[DFT (r2SCAN)] Pd8Bi (I4/mmm, #139): E_form = -0.13 eV atom⁻¹
[DFT (r2SCAN)] LaTa2Ni9 (R-3m): La 5d contribution to N(EF) in states per eV per La atom = 0.38, La 4f contribution to N(EF) in states per eV per La atom = 0.047, Ta 5d contribution to N(EF) in states per eV per Ta atom = 1.08, Ni 3d contribution to N(EF) in states per eV per Ni atom = 0.51